Compound; Symmetry; Case; Functional; Remark; Result
orthorhombic MgCo2O4; Pmmn; (100) in-plane biaxial strain of -3.6%, no out-of-plane cell relaxation; r2SCAN+rVV10; -; "total energy per atom referenced to zero strain 36.29 meV per atom; mean in-plane stress σ∥ (positive = tensile) -18.59 GPa"
ordered WSe0.5Te1.5; -; two-dimensional (2D) nanosheet, uniaxial ΔL/L0 = +0.75% along the in-plane direction orthogonal to a shortest lattice vector; PBE; without LO-TO splitting; highest Γ-point phonon frequency 259 1/cm